- Pb4TeSe3 (Pm-3m): WC (remark: doubtful: it includes the strain energy of another functional's geometry) mixing enthalpy with respect to Fm-3m PbTe and Fm-3m PbSe 28.61 meV per atom
- Pb4 Se1 Te3 (Pm-3m): GFN1-xTB (tight binding) (remark: doubtful: the cell and its end members may not have kept one structure) mixing enthalpy with respect to Fm-3m PbTe and Fm-3m PbSe 26.61 meV per atom
- Pb2 Se1 Te1 (P4/mmm): WC (remark: doubtful: it includes the strain energy of another functional's geometry) mixing enthalpy with respect to Fm-3m PbTe and Fm-3m PbSe 33.35 meV per atom